DFT results

clean a-Al₂O₃ slab, O atom (in C2H5O; bonded to C, and to Al of the surface; accepting an H bond from O) of reacted EtOH (split into C2H5O (on Al) and H (on O)), coverage 0.90 × 10¹⁴ cm⁻² by r2SCAN on r2SCAN+rVV10 geometries (remark: one small patch, and a learned potential made the glass; other products may be lower) => Bader charge of O (ground state) -1.37 e, Bader charge of O (with the core hole, counting its charge) -0.77 e, adsorbate's gain of Bader electrons with the core hole (which overstates the charge transfer) 0.17
α-cristobalite SiO₂(101) surface with 4.9 NH₂ groups per nm², O atom (in O2; bonded to O, and to Si of the surface) of reacted O3 (split into H2NO (with NH2 from the slab, with no bond to the surface) and O2 (on Si)), coverage 0.61 × 10¹⁴ cm⁻² by r2SCAN on r2SCAN+rVV10 geometries (remark: one of several forms of this termination; the surface is metastable, as it has a lower form; other products may be lower) => Bader charge of O (ground state) -0.83 e, Bader charge of O (with the core hole, counting its charge) -0.48 e, adsorbate's gain of Bader electrons with the core hole (which overstates the charge transfer) 0.38
monoclinic zirconia (P2₁/c, no. 14), complex formed by Ge substituting for Zr and Ta substituting for Zr, charge state -1 by DFT (r2SCAN) => Bader charge of O (one atom 1.5 Å from the defect's centre) -1.27 e, Bader charge of O (one atom 1.6 Å from the defect's centre) -1.29 e, Bader charge of O (one atom 2.3 Å from the defect's centre) -1.30 e, Bader charge of O (one atom 2.7 Å from the defect's centre) -1.34 e, Bader charge of O (mean over 2 atoms 2.8 Å from the defect's centre) -1.33 e, Bader charge of O (one atom 3.0 Å from the defect's centre) -1.27 e
hydroxylated monoclinic HfO2(-111), with 2.3 terminal OH, 2.3 bridging OH and 2.3 H2O per nm², surface O atom (bonded to 3 Hf, and to Ti of the adsorbate; 1.5 Å below the adsorbate-free surface's top heavy atom) beside the adsorbed product of the step O-H* + Ti(OiPr)4 → O-Ti(OiPr)3* + iPrOH, coverage 0.76 per nm² by r2SCAN on r2SCAN+rVV10 geometries (remark: the product may have lower forms) => Bader charge of O (ground state) -1.34 e, Bader charge of O (with the core hole, counting its charge) -0.83 e